| compound | symmetry | system | method | remark | result |
|---|---|---|---|---|---|
| α-quartz SiO2 | P3221 | vacancy of O next to interstitial H, charge 0, spin 1/2, about C1 symmetry, nucleus: O with 2 Si at 1.61 Å, 2.94 Å from the atom with the most spin | r²SCAN on HSE06 geometries | this charge is never the stable one | ¹⁷O C_Q -5.35 MHz; spin-up minus spin-down electron count in the atom's Voronoi cell 0.081 electrons |
| amorphous InGaZnO4 | - | O atom (bonded to 2 In and 1 Ga; to 2 In, 1 Ga and 1 Zn without the defect; 2.03 Å from the defect) at an O vacancy (charge +2; the missing O was bonded to 3 In and 1 Ga; nearest metals Ga at 2.2 Å, In at 2.2 Å, In at 2.3 Å, In at 2.6 Å and Ga at 3.4 Å) | r²SCAN | such values missed their lab check; a learned potential made the glass | ¹⁷O NMR quadrupolar coupling parameter C_Q 6.33 MHz; asymmetry η_Q of the quadrupole coupling tensor 0.38 |